Calculated properties

| crystal | space group | functional | average volume per atom [Å^3/atom] |
|---|---|---|---|
| orthorhombic Cs2PdS2 | Cmc21, #36 | r²SCAN+D3(BJ) | 30 |